First-principles data

We ran r2SCAN on NbVRhPt intermetallic (Pmmm, orthorhombic) and found that its EFG asymmetry (V) is 0.26.
When Ca5Zn2Al intermetallic (I4/mcm, tetragonal) is calculated with r2SCAN, the EFG asymmetry (Zn) is 0.70.
We ran r2SCAN on TiCoRhIr (Pmmm) and found that its EFG asymmetry (Co) is 0.41.
We ran r2SCAN+rVV10 on the manganese osmium oxide MnOs2O8 (P-1, triclinic) and found that its EFG asymmetry (Mn) is 0.37, its EFG Vzz (Os) is -15.1 ×10²¹ V/m² and its EFG asymmetry (Os) is 0.34.
When the thallium mercury indium bromide TlHg2InBr4 (P1, triclinic) is calculated with r2SCAN+rVV10, the EFG asymmetry (Tl) is 0.24.
When Ag2Au4Sn intermetallic (Cmmm, orthorhombic) is calculated with r2SCAN, the EFG asymmetry (Ag) is 0.41.
We ran r2SCAN+rVV10 on the sodium silver mercury chloride NaAgHgCl4 (Imma, orthorhombic) and found that its EFG asymmetry (Ag) is 0.14.
We ran r2SCAN on Hf2Au6Zn intermetallic (C2/m, monoclinic) and found that its EFG asymmetry (Hf) is 0.51.